First-principles data

dried amorphous SiO2, with strained, exposed Si and 1.4 free OH per nm², N atom (bonded to 2 C and Hf; accepting an H bond from O) of intact adsorbed Hf(NEtMe)4, coverage 0.69 per nm² by PBEsol ΔSCF on r2SCAN+rVV10 geometries (remark: not checked against measurements; one small patch, and a learned potential made the glass; the surface is metastable, as it has a lower form; at best metastable, as a reacted form is lower) -> nitrogen 1s core-level shift (CLS) from the N site with 2 C and one Hf as nearest neighbours in an isolated Hf(NEtMe)4 molecule 0.68 eV
(0001)-oriented β-Si<sub>3</sub>N<sub>4</sub> with surface concentrations of 6.0 × 10¹⁴ NH<sub>2</sub>/cm² and 6.0 × 10¹⁴ NH/cm², N atom (in C12H30HfN3; bonded to 2 C and Hf; accepting an H bond from N; one of 3 alike) of the adsorbed product of the step N-H* + Hf(NEt2)4 → N-Hf(NEt2)3* + HNEt2, adsorbate coverage of 0.67 per nm² by r2SCAN ΔSCF on r2SCAN+rVV10 geometries (remark: not checked against measurements; the product may have lower forms) -> core-level N 1s binding-energy shift (relative to N bonded to 2 C and Hf in gaseous Hf(NEt2)4) -1.24 eV, initial-state part of the N 1s shift (relative to N bonded to 2 C and Hf in gaseous Hf(NEt2)4) -0.45 eV, final-state (screening) part of the N 1s shift (relative to N bonded to 2 C and Hf in gaseous Hf(NEt2)4) -0.79 eV
bare GaN(10-10), N atom (in C6H18HfN3; bonded to 2 C and Hf, and to Ga of the surface; one of 2 alike) of the adsorbed product of the step Hf(NMe2)4 → Hf(NMe2)3* + NMe2*, coverage 1.01 per nm² by PBEsol ΔSCF on r2SCAN+rVV10 geometries (remark: not checked against measurements; the product may have lower forms) -> N 1s XPS chemical shift vs. N bonded to 2 C and one Hf in gaseous tetrakis(dimethylamido)hafnium 1.00 eV
clean Ru(0001) surface, N atom (in C6H18N3Si; bonded to 2 C and Si, and to Ru of the surface; one of 2 alike) of reacted SiH(NMe2)3 (split into C6H18N3Si (on Ru) and H (on Ru)), adsorbate coverage of 0.99 per nm² by PBEsol ΔSCF on r2SCAN+rVV10 geometries (remark: not checked against measurements; other products may be lower) -> N 1s core-level shift relative to N bonded to 2 C and Si in gas-phase SiH(NMe2)3, with the work function of the adsorbate-free surface added 0.43 eV